Crystal & Space group & Theory & Remark & Bulk over shear modulus & Longitudinal sound speed [km/s] & Transverse sound speed [km/s] & Mean sound speed [km/s] & Debye temperature [K] & Minimum lattice thermal conductivity [W/(m K)] \\
\hline
MoMn2Ni9 & #123 & DFT (r2SCAN) & metallic, and in good metals electrons carry most of the heat & 1.98 & 6.20 & 3.40 & 3.79 & 503 & 1.4 \\
Y2Ir4Ga3Ge & #115 & DFT (r2SCAN) & metallic, and in good metals electrons carry most of the heat & 4.90 & 4.21 & 1.69 & 1.91 & 217 & 0.62 \\
Fe2(SeO4)3 (iron(III) selenate) & #14 & r²SCAN+U & - & 1.47 & 5.05 & 3.01 & 3.33 & 416 & 1.1 \\
YRh3Cu2 & P6/mmm & DFT (r2SCAN) & metallic, and in good metals electrons carry most of the heat & 2.48 & 5.28 & 2.70 & 3.03 & 359 & 0.94 \\